Compound	Case	Theory	Remark	Peak cross-section of the O K-edge absorption (1st of 2 peaks) [Mb]	Peak cross-section of the O K-edge absorption (2nd of 2 peaks) [Mb]
amorphous InGaZnO4	O atom (of a hydroxyl; neighbours Zn at 1.94 Å (which has 4 O), In at 2.14 Å (6 O), Zn at 2.14 Å (5 O); H at 0.986 Å; 0.99 Å from the defect) at interstitial H (charge +1; as a hydroxyl; nearest metals In at 2.4 Å, Zn at 2.5 Å, Zn at 2.6 Å, In at 2.6 Å and Ga at 2.7 Å), 1 eV broadening, energy scale calibrated to ZnO's measured peak	LAK with a full core hole on r²SCAN geometries	not checked against measurements; a learned potential made the glass	0.90	1.86